DFT results

pyrochlore Lu₂Mn₂O₇, for T = 600 K; r²SCAN+U; frequency at which the normalised accumulated lattice thermal conductivity for 100 nm crystallites reaches 50% 79 cm^-1; frequency at which the normalised accumulated lattice thermal conductivity for 100 nm crystallites reaches 90% 432 cm^-1
Y3InS6 in Pnnm, at 600 K; r2SCAN; frequency at which the normalised accumulated lattice thermal conductivity for 100 nm crystallites reaches 50% 68 cm^-1; frequency at which the normalised accumulated lattice thermal conductivity for 100 nm crystallites reaches 90% 167 cm^-1